First-principles data

compound  case  method  remark  isotropic Al-27 hyperfine coupling constant of the atom with the largest spin density, charge state +1 [MHz]
V_O + 2 H near the a-Al<sub>2</sub>O<sub>3</sub>/a-SiO<sub>2</sub> interface  2.1 angstroms inside the Al<sub>2</sub>O<sub>3</sub> (amorphous) from interface 1  HSE  one site in one model; this method missed its lab check  615.3